GaN (wurtzite), Gd content 8.33% of cation sites ((0001) film, εxx = εyy = -2%, single SQS cell (Ga44Gd4N48)) was studied in DFT-LDA (remark: the same calculation in r2SCAN+rVV10 missed its lab check), where its ε∞ (E ⊥ c) equals 5.85 and its high-frequency relative permittivity ε∞ along c equals 6.15. Within r²SCAN+rVV10, wurtzite GaN with In on 16.7% of the cation sites ((0001) film at -1% biaxial strain, one quasi-random Ga40In8N48 cell) (remark: this method missed its lab check) is found to have an ε∞ (E ⊥ c) of 5.64 and a high-frequency relative permittivity ε∞ along c of 5.90. Mg,O-codoped wurtzite GaN with 2.08% of the cation sites occupied by Mg and 2.08% of the anion sites by O (zero external stress, random alloy modelled by one Ga47MgN47O SQS) was studied in DFT-LDA (remark: the same calculation in r2SCAN+rVV10 missed its lab check), where its ε∞ (E ⊥ c) equals 5.61 and its high-frequency relative permittivity ε∞ along c equals 5.77. Within r2SCAN meta-GGA, AlN (wurtzite), Y content 25% of cation sites (zero external stress, random alloy modelled by one Al36Y12N48 SQS) (remark: the same calculation in r2SCAN+rVV10 missed its lab check) is found to have an ε∞ (E ⊥ c) of 4.94 and a high-frequency relative permittivity ε∞ along c of 5.03. GaN (wurtzite), Sb content 33.3% of cation sites (zero external stress, random alloy modelled by one Ga32Sb16N48 SQS) was studied in HSE06 hybrid DFT (remark: the same calculation in r2SCAN+rVV10 missed its lab check), where its ε∞ (E ⊥ c) equals 7.37 and its high-frequency relative permittivity ε∞ along c equals 8.40. wurtzite AlN with Zn on 8.33% of the cation sites and Zr on 8.33% of the cation sites ((0001) film at +3% biaxial strain, one quasi-random Al40Zn4Zr4N48 cell) was studied in r²SCAN+rVV10 (remark: this method missed its lab check), where its ε∞ (E ⊥ c) equals 4.77 and its high-frequency relative permittivity ε∞ along c equals 5.02. AlN (wurtzite), Gd content 16.7% of cation sites ((0001) film, εxx = εyy = -1%, single SQS cell (Al40Gd8N48)) was studied in r2SCAN meta-GGA (remark: the same calculation in r2SCAN+rVV10 missed its lab check), where its ε∞ (E ⊥ c) equals 4.82 and its high-frequency relative permittivity ε∞ along c equals 4.95. Within DFT-LDA, Al0.75Sc0.25N (wurtzite), B content 8.33% of cation sites ((0001) film, εxx = εyy = -3%, single SQS cell (Al32Sc12B4N48)) (remark: the same calculation in r2SCAN+rVV10 missed its lab check) is found to have an ε∞ (E ⊥ c) of 5.32 and a high-frequency relative permittivity ε∞ along c of 5.52. Within HSE06 hybrid DFT, wurtzite ZnO with Ca on 25% of the cation sites (stress-free, one quasi-random Zn36Ca12O48 cell) (remark: the same calculation in r2SCAN+rVV10 missed its lab check) is found to have an ε∞ (E ⊥ c) of 3.51 and a high-frequency relative permittivity ε∞ along c of 3.53. Within r2SCAN meta-GGA, wurtzite GaN with O on 12.5% of the anion sites and compensating vacancies on 4.17% of the cation sites (stress-free, Ga46N42O6 cell) (remark: the same calculation in r2SCAN+rVV10 missed its lab check) is found to have an ε∞ (E ⊥ c) of 5.09 and a high-frequency relative permittivity ε∞ along c of 5.25. wurtzite AlN co-doped with Be (16.7% of cation sites) and Ti (16.7% of cation sites) (zero external stress, random alloy modelled by one Al32Be8Ti8N48 SQS) was studied in DFT-LDA (remark: the same calculation in r2SCAN+rVV10 missed its lab check), where its ε∞ (E ⊥ c) equals 5.49 and its high-frequency relative permittivity ε∞ along c equals 5.91. ZnO (wurtzite), Mg content 66.7% of cation sites ((0001) film, εxx = εyy = -1%, single SQS cell (Mg32Zn16O48)) was studied in r²SCAN+rVV10 (remark: this method missed its lab check), where its ε∞ (E ⊥ c) equals 3.17 and its high-frequency relative permittivity ε∞ along c equals 3.25. Within HSE06 hybrid DFT, AlN (wurtzite), In content 25% of all cation sites, In in alternate (0001) layers only (Al36In12N48 supercell, zero stress) (remark: the same calculation in r2SCAN+rVV10 missed its lab check) is found to have an ε∞ (E ⊥ c) of 4.62 and a high-frequency relative permittivity ε∞ along c of 4.84. wurtzite AlN co-doped with Mg (16.7% of cation sites) and Hf (16.7% of cation sites) (zero external stress, random alloy modelled by one Al32Mg8Hf8N48 SQS) was studied in DFT-LDA (remark: the same calculation in r2SCAN+rVV10 missed its lab check), where its ε∞ (E ⊥ c) equals 5.14 and its high-frequency relative permittivity ε∞ along c equals 5.44. Within GGA-PBEsol, ZnO (wurtzite), Be content 25% of cation sites ((0001) film, εxx = εyy = -1%, single SQS cell (Zn36Be12O48)) (remark: the same calculation in r2SCAN+rVV10 missed its lab check) is found to have an ε∞ (E ⊥ c) of 4.29 and a high-frequency relative permittivity ε∞ along c of 4.43. wurtzite AlN co-doped with Ga (4.17% of cation sites) and Y (4.17% of cation sites) (zero external stress, random alloy modelled by one Al44Ga2Y2N48 SQS) was studied in r2SCAN meta-GGA (remark: the same calculation in r2SCAN+rVV10 missed its lab check), where its ε∞ (E ⊥ c) equals 4.36 and its high-frequency relative permittivity ε∞ along c equals 4.52.